{"compound": "Al2B2N3P", "space_group": "Cm", "method": "PET-MAD-S 1.6 (machine-learned potential)", "lowest zone-center optical phonon frequency (negative if imaginary) [cm^-1]": 77.76}